Simulation summary

Crystal, Symmetry, Case, Theory, Result
ZrMo2N3, P6_3/mcm, -, SCAN+rVV10, density of states within about 0.4 eV of the Fermi level 0.452 states/eV per atom
In8PoS7Se4, P1, middle pair, r2SCAN, calculated widest gap near the Fermi level 1.752 eV; calculated gap between filled and empty levels 1.752 eV
YBiMo2N6, C2/c, -, r2SCAN, density 6.153 g/cm³; mean distance to the nearest neighbour 1.921 Å; lattice constant a 10.74 Å; lattice constant b 9.812 Å; lattice constant c 6.175 Å; β of the conventional cell 107.9 °
AgCuIn4, Cccm, "Vac_In (q = 0) defect (site 1 of 2), 36-atom host supercell", r2SCAN, mean outward shift of the defect site's first shell of neighbours -0.045 Å; largest shift of a host atom 0.218 Å
lanthanum lutetium oxide (LaLuO3), P3m1, -, MACE-MPA-0+D3(BJ) (machine-learned potential), formation energy -3.71 eV/atom
Sr2MgTeO6, C2/m, "Cl_O defect (5-fold site), 1 out of 24", SevenNet-0 (machine-learned potential), substitution energy 2.95 eV
Sr3CaFe4O12, P4/mmm, -, r2SCAN+rVV10, density of states within about 0.4 eV of the Fermi level 0.177 states/eV per atom; spin polarisation near the Fermi level 4.51 %; largest spin moment on one atom 3.231 μB
SrPbTi6O14, Pm, -, MACE-MPA-0+D3(BJ) (machine-learned potential), shear modulus (Hill average) 62.55 GPa; Young's modulus (Hill average) 162.2 GPa; highest zone-centre vibration of the computed cell 809.0 cm⁻¹; Poisson's ratio (Hill average) 0.296; longitudinal speed of sound in a polycrystal 6.612 km/s; transverse speed of sound in a polycrystal 3.557 km/s